Within r²SCAN, Mg3HfRh4 (space group R-3m) is found to have a density of states at the Fermi level with spin-orbit coupling of 0.39 per eV per atom and a SOC-corrected cohesive energy of 4.76 eV per atom. Within r²SCAN, rhombohedral Sc4Rh2Pd (space group R-3m, rhombohedral) is found to have an average volume per atom of 18.9 A^3/atom. orthorhombic Mg2Ni (space group Fddd, orthorhombic) was studied in r²SCAN, where its ε2^inter(3 eV) equals 12 and its ε2^inter(5 eV) equals 2.9. Within r²SCAN, monoclinic Pd3Pt4Cu (space group C2/m, monoclinic) is found to have a Pd 4d projected DOS at the Fermi level (states/eV per Pd atom) of 1.25, a Pt 5d projected DOS at the Fermi level (states/eV per Pt atom) of 1.48 and a Cu 3d projected DOS at the Fermi level (states/eV per Cu atom) of 0.36.